Calculated properties

According to MACE-MPA-0 (machine-learned potential), Al3Fe2Ca [P4/mmm, tetragonal] (+3.38% shear strain between [110] and [001]) has an energy difference ΔE with respect to the unstrained lattice of 4.067 meV atom⁻¹ and a stress in shear of 2.456 GPa. According to AM05, Au3Hg2In3Te8 [P-4] (remark: doubtful: it includes the strain energy of another functional's geometry) has an enthalpy of formation of -0.12 eV per atom. At the HSE06 level, NiIrFeNb [P2/m, monoclinic] shows a calculated energy band gap of 0.00 eV. At the PBEsol level, Ni6ZnTi [Cmmm, orthorhombic] (on the lattice of ZrTiNi6) shows a N(E) within ~0.2 eV of EF of 1.322 states/eV per atom, a spin polarization near the Fermi level of -28.59 % and a largest on-site spin moment of 0.204 μ_B.